Calculated properties

crystal	system	functional	remark	¹¹B quadrupolar coupling constant C_Q [MHz]	asymmetry parameter η	net spin within the atom's Voronoi cell [electrons]	s contribution to the site's PAW-sphere spin magnetisation [electrons]	p-projected spin magnetization within the atom's PAW sphere [electrons]
c-boron nitride	O–S defect pair (O_N–S_N), charge +1, spin 1/2, about Cs symmetry, nucleus: B with 2 N at 1.47 Å and 1 S at 1.70 Å, with the most spin	hybrid DFT (HSE06)	this charge is never the stable one	-0.88	0.78	0.449	0.025	0.292